Task: estimate the PET-OMat-S (machine-learned potential) result for Sr5CaAg4Li2 [C2/m].
Answer: incompressibility 23 GPa